- hexagonal RbLiCrO4 [P63]: r2SCAN distance to the convex hull 0.0 meV atom⁻¹, E_coh 4.61 eV per atom, D_calc 3.02 g/cm³
- tetragonal Tb2MgGe2 [P4/mbm]: r2SCAN ε′(633 nm) 12, ε2 at 633 nm 18
- trigonal ZnNiSnF6 [P312]: r2SCAN+U net spin moment 0.0 μB per atom
- monoclinic AcNBr [C2/m]: r2SCAN+rVV10 EFG tensor eigenvalue Vzz for Br 2.71 ×10²¹ V/m², bromine electric field gradient (EFG) asymmetry parameter 0.79, absolute value of eQV_zz/h at the bromine nucleus 20.3 MHz, highest zero-field quadrupole resonance frequency of the Br nuclei 11.1 MHz
- LaIr4Ga [P6/mmm]: r2SCAN small-sphere absorption in water over the 400–700 nm range 12 μm²/μm³, small-sphere absorption in water over the 700–1350 nm range 4.2 μm²/μm³
- KTl2InBr4 [P2/m]: r2SCAN+SOC energy separation of the spin-split valence bands 0.00 meV, α (VB spin splitting) 0.00 eV Å, conduction-electron spin splitting 0.00 meV, spin-splitting coefficient αCB 0.00 eV Å
- CaLaMg2Sn2 [P-3m1]: r2SCAN optical reflectivity R at 450 nm 50 %, optical reflectivity R at 550 nm 48 %, optical reflectivity R at 633 nm 48 %, optical reflectivity R at 650 nm 48 %
- cubic Ti4Ni2C [Fd-3m]: r2SCAN small-sphere absorption in water over the 400–700 nm range 9.7 μm²/μm³, small-sphere absorption in water over the 700–1350 nm range 5.8 μm²/μm³
- cubic Ni21Ga2B6 [Fm-3m]: r2SCAN orbital-resolved DOS at EF for Ni 3d (eV⁻¹ per Ni atom) 0.63, orbital-resolved DOS at EF for Ga 4s (eV⁻¹ per Ga atom) 0.045, orbital-resolved DOS at EF for Ga 4p (eV⁻¹ per Ga atom) 0.17, orbital-resolved DOS at EF for B 2p (eV⁻¹ per B atom) 0.13
- orthorhombic Cu5Sn [Cmmm]: r2SCAN ε2 at 3 eV excluding the intraband (Drude) term 10, ε2 at 5 eV excluding the intraband (Drude) term 7.3
- orthorhombic LaIrSn2 [Cmcm]: r2SCAN ε′(633 nm) 2.2, ε2 at 633 nm 16
- orthorhombic C5H2AgN5 [Pna21]: r2SCAN+rVV10 conduction-band effective mass 5.40 m_e
- hexagonal Y3Fe3Bi [P63/m]: r2SCAN D(EF) with spin-orbit interaction 0.64 per eV per atom
- LiRuPdSi [F-43m], 99Ru Mössbauer spectrum: r2SCAN Ru isomer shift δ (vs. Ru metal) -0.52 mm/s, Ru Mössbauer quadrupole coupling constant e²qQ 0.00 mm/s
- monoclinic PdPt3Si4 [Pm]: r2SCAN orbital-resolved DOS at EF for Pd 4d (eV⁻¹ per Pd atom) 0.17, orbital-resolved DOS at EF for Pt 5d (eV⁻¹ per Pt atom) 0.18, orbital-resolved DOS at EF for Si 3p (eV⁻¹ per Si atom) 0.19
- tetragonal Cu2BeSnS4 [I-42m]: r2SCAN mean energy of the filled sulfur 3p states measured from the valence band edge -4.36 eV